Computed values

Calculations on the gas-phase ion-pair formation e⁻ + TaCl4(OCH2CF3) → TaCl4⁺ + OCH2CF3⁻ + e⁻ with ωB97M-V//ωB97X-D3(BJ) (remark: not checked against measurements) yield a thermochemical threshold energy at 0 K of 8.72 eV. Calculations on the gas-phase ion-pair formation e⁻ + AlH2(NMe3) → AlH2⁻ + NMe3⁺ + e⁻ with CCSD(T)//ωB97X-D3(BJ) (remark: not checked against measurements) yield a thermochemical threshold energy at 0 K of 7.95 eV.